DFT results

Task: estimate the SevenNet-0 (machine-learned potential) result for SrNbAsS6 (P312).
Answer: E_form -0.76 eV/atom

Task: estimate the DFT (PBE) result for Au3Ba2Sb3O8 (#155) (pressurized to 5 GPa).
Answer: density of states within about 0.4 eV of the Fermi energy 0.362 states/eV per atom

Q: What does WC give for rhombohedral TiBaO3?
A: The effective mass of electrons is 0.99 m_0.
Experimentally, TiBaO3 (P4mm) has an electron mass of 6.5 m_e (n-type).

Q: What does PET-MAD-S 1.6 (machine-learned potential) give for ordered Hf0.5Ti0.5O2 (#119) (+2.4% biaxial strain in (001), no Poisson relaxation)?
A: The strain energy is 19.90 meV atom⁻¹ and the mean biaxial stress (tension positive) is 9.856 GPa.

Task: estimate the DFT (PBEsol) result for Ga4SrCsH4 (#10).
Answer: E_form -0.28 eV/atom

Q: What does DFT (PBEsol) give for InAgNi (#156) (+2% uniaxial strain parallel to [1-100])?
A: The lattice parameter a is 4.478 Å, the c-axis length is 5.527 Å, the volumetric mass density is 9.943 g cm⁻³, the average distance from each atom to its closest neighbor is 2.673 Å, the minimum first-shell coordination distance d_min of Ni is 2.660 Å and the longest Ni–neighbour distance in the first coordination sphere is 3.356 Å.

Q: What does GLLB-SC give for MgPbSeTe (#156)?
A: The hole effective mass (harmonic mean over directions) is 0.497 m_0.

Task: estimate the PET-OMat-S (machine-learned potential) result for Ni3FeB2 (#42) (+1.5% biaxial strain in (100), no Poisson relaxation).
Answer: strain energy 6.957 meV atom⁻¹ and mean biaxial stress (tension positive) 8.083 GPa